r2SCAN run on tetragonal CsInSn2O6 in P4/mmm (remark: doubtful: it includes the strain energy of another functional's geometry) finished: enthalpy of formation = -1.54 eV/atom
PBEsol+D3(BJ) run on AuZn2Sn2 in Ccc2 (remark: doubtful: it includes the strain energy of another functional's geometry) finished: enthalpy of formation = 0.04 eV/atom
PBEsol run on tetragonal W3SeO12 in P4 finished: enthalpy of formation = -1.69 eV/atom
PBEsol run on monoclinic Mn2SO4 in P2/c (remark: doubtful: it includes the strain energy of another functional's geometry) finished: enthalpy of formation = -0.83 eV/atom